Computed values

Task: estimate the r2SCAN+SOC result for a neutral native indium interstitial (In_i) in La12Y3In in P4/mmm (simulation box of 32 atoms).
Answer: DOS within ~0.4 eV of EF 1.246 states/eV per atom

Q: What does DFT-r2SCAN give for F substituting for O (site 2 of 3) in EuAl3B4O12 in R32 (1 in 24) (remark: doubtful: the reference from which the result counts may be unsound)?
A: The substitutional energy is -1.08 eV.

Task: estimate the DFT-PBEsol result for Hf2InN in R3m.
Answer: lowest optical phonon frequency at Γ (imaginary shown as negative) 78.79 1/cm

Task: estimate the DFT-PBEsol result for the (100) facet of YZrAs in I4/mmm (slab thickness = 6.1 Å).
Answer: DOS within ~0.2 eV of EF 1.246 states/eV per atom

Task: estimate the DFT-PBEsol result for the (11-20) facet of Sc4InGaN2 in P-6m2 (slab thickness = 8.0 Å).
Answer: surface energy σ 1.58 J/m2

Q: What does DFT-HSE06 give for the (010) surface of CaPb2Te3 in Immm (16.0 Å film)?
A: The surface energy σ is 0.22 J/m2.

Task: estimate the DFT-r2SCAN result for a neutral scandium-on-iron antisite defect (Sc_Fe) (site 1 of 2) in LaScFe2O6 in R3 (vs. pure elements, 40 atoms/cell).
Answer: formation energy -5.63 eV

Q: What does vdW-DF2 give for Ba7Ca in Fm-3m?
A: The DOS within ~0.4 eV of EF is 1.759 states/eV per atom.

Task: estimate the rev-vdW-DF2 result for a cadmium substitutional on indium (Cd_In) in InSiTe3 in P-31m (1 in every 6 substituted).
Answer: substitutional energy 0.45 eV

Q: What does MACE-MPA-0 (machine-learned potential) give for LaPtNi4 in Cmmm?
A: The K0 is 140 GPa.

Q: What does MS-PBEl give for V3Se3S in Cm?
A: The net spin moment is 1.00 μB per atom.

Task: estimate the rVV10 result for Ni substituting for S in SO3 in P21/c (1 in 8).
Answer: computed widest gap in the density of states around EF 3.127 eV and computed gap between the highest occupied and lowest unoccupied levels 0.656 eV

Q: What does DFT-HSE06 give for the (100) facet of RbTl2F7 in Cmmm (slab thickness = 6.9 Å)?
A: The ⟨dNN⟩ is 2.219 Å, the film thickness (nucleus to nucleus) is 6.211 Å and the shortest nearest-neighbor distance is 2.056 Å.

Task: estimate the DFT-r2SCAN result for As substituting for S (site 4 of 4) in In3GaS4Te2 in Cm (1 in 12).
Answer: substitutional energy 1.63 eV

Task: estimate the PBEsol+DMFT result for a cobalt substitutional on molybdenum (Co_Mo) in γ-MoC in P-6m2 (1 in every 18 substituted).
Answer: long-time d-shell moment in the paramagnet (maximum over sites) 0.198 μB and max. instantaneous d moment 1.706 μB

Task: estimate the OFR2 result for a tin substitutional on zirconium (Sn_Zr) in 1T-ZrTe2 in P-3m1 (1 in every 9 substituted).
Answer: DOS within ~0.4 eV of EF 0.323 states/eV per atom

Task: estimate the DFT-PBEsol result for the (001) facet of NbPtAu in Cmcm (slab thickness = 9.2 Å).
Answer: work function 4.90 eV

Task: estimate the DFT-PBEsol result for ScBiGa4Al2N8 in Pm.
Answer: computed bandgap energy 0.40 eV

Q: What does HSEsol give for the (110) facet of MoRh3Zn2 in P4/mmm (slab thickness = 8.0 Å)?
A: The computed bandgap energy is 0.00 eV.

Q: What does MVS give for PtPd8As2 in C2/m?
A: The computed bandgap energy is 0.00 eV.

Task: estimate the DFT-HSE06 result for Pb substituting for Al in BeAl2SiN4 in I-42m (1 in 16) (remark: doubtful: it includes the strain energy of another functional's geometry).
Answer: substitutional energy 8.19 eV

Task: estimate the DFT-HSE06 result for hexagonal CsVCl3 in P6_3/mmc (remark: not the ground state).
Answer: computed bandgap energy 3.26 eV

Q: What does DFT-HSE06 give for Zn on the B site in monoclinic GaAlBN3 in P2_1, #4 (1 out of 6) (remark: doubtful: it includes the strain energy of another functional's geometry)?
A: The substitutional energy is 4.97 eV.

Q: What does DFT-HSE06 give for a sodium substitutional on aluminum (Na_Al) in CaTi2O4-type MgAl2O4 (Na doping level: 12.5%)?
A: The computed widest gap in the density of states around EF is 4.979 eV, the computed gap between the highest occupied and lowest unoccupied levels is 1.448 eV, the net spin magnetization integrated over the cell is 2 μB and the largest on-site spin moment is 0.652 μB.

Task: estimate the DFT-PBEsol result for a (001) film of AgSnMnTe3 (about 9 Å thick (on the ordered crystal's own axes), with S for the outermost Te).
Answer: work function 4.94 eV

Q: What does DFT-PBEsol give for the (010) facet of Mg2Ta2O7 in P-1 (slab thickness = 15.4 Å)?
A: The electron affinity (EA) is 2.80 eV.

Q: What does SG4 give for the (11-20) facet of Pb2SnSSe2 in P-3m1 (slab thickness = 4.2 Å)?
A: The E_vac − E_VBM is 4.45 eV.

Q: What does DFT-r2SCAN give for a lithium substitutional on gallium (Li_Ga) (4-fold site) in Sr2Pt4Ga3Bi in C222 (1 in every 9 substituted)?
A: The substitutional energy is -0.55 eV.

Task: estimate the DFT-HSE06 result for the (10-10) facet of Ba3MnSb2O6 in P-3m1 (slab thickness = 10.0 Å) (remark: doubtful: it includes the strain energy of another functional's geometry).
Answer: surface energy σ 0.28 J/m2

Q: What does TASK give for a tantalum substitutional on cobalt (Ta_Co) in CoSn2 in I4/mcm (1 in every 8 substituted)?
A: The DOS within ~0.4 eV of EF is 0.500 states/eV per atom.

Task: estimate the HISS result for the (100) facet of MgLaNO in Pca2_1 (slab thickness = 14.2 Å).
Answer: electron affinity (EA) 1.33 eV

Q: What does DFT-PBEsol give for the (11-20) surface of YAuSi in P63mc (6.4 Å film)?
A: The work function is 4.24 eV.